Computed values

monoclinic Zr3WGe3Si5 in P2
functional: PET-OMAD-S (machine-learned potential)
remark: without LO-TO splitting
top zone-centre optical mode: 381 cm⁻¹

monoclinic HfPtP2Cl2 in P2/m
functional: r2SCAN meta-GGA
density of states N(E) averaged over approximately E_F ± 0.2 eV: 0.236 states/eV per atom

1T-TaSe2, biaxial ε_∥ = -2%, (0001) plane
functional: PBE+D3(BJ)
lowest zone-center optical phonon frequency (negative if imaginary): 157.0 cm⁻¹

tetragonal MgGaAlSe4 in I-4, 1 GPa
functional: DFT (PBEsol)
remark: without LO-TO splitting
top zone-centre optical mode: 372 cm⁻¹

cubic Ti3Sn in Pm-3m
functional: DFT (PBE)
density of states N(E) averaged over approximately E_F ± 0.2 eV: 1.427 states/eV per atom
⟨v_F⟩: 1.966 10⁵ m/s

orthorhombic Co2PtNi in Cmmm, uniaxial strain ∥ [001]: -0.75%
functional: DFT (PBEsol)
density of states N(E) averaged over approximately E_F ± 0.2 eV: 1.093 states/eV per atom
⟨v_F⟩: 3.237 10⁵ m/s
spin polarization ratio near the Fermi energy: -66.61 %
maximum site-projected spin moment: 1.686 Bohr magnetons
strain energy: 0.794 meV atom⁻¹
uniaxial stress (tension positive): -2.989 GPa

trigonal LaLu2ScO6 in P3m1
functional: revPBE
effective mass of electrons: 1.38 mₑ

tetragonal BaTiO3 in P4mm, biaxial ε_∥ = +0.75%, (001) plane
functional: DFT (PBE)
strain energy: 1.024 meV atom⁻¹
half-trace of the in-plane stress tensor (compression negative): 1.704 GPa